DFT results

Within ωB97X-D3(BJ), the gas-phase TS for protolytic formation of TiBrI3 from TiI4 and HBr with release of HI (singlet PES) is found to have a bond-breaking Ti···I distance of 2.80 angstrom, a MBO(Ti–I) for the breaking bond of 0.70, a bond-breaking H···Br distance of 1.74 angstrom, a MBO(H–Br) for the breaking bond of 0.39, a length of the developing titanium–bromine bond of 2.57 angstrom and a Mayer bond order (MBO) of the Ti–Br bond being formed of 0.72.
the insertion reaction TiI4 + SiHCl → Ti(SiHClI)I3 in the gas phase was studied in ωB97X-D3(BJ), where its R_Ti–I (reacting bond in reactant 1) equals 2.49 angstrom, its BO_Mayer(Ti–I) of the reacting bond in reactant 1 equals 1.33 and its atomic charge of Ti in the first reactant from Hirshfeld population analysis equals 0.17 e.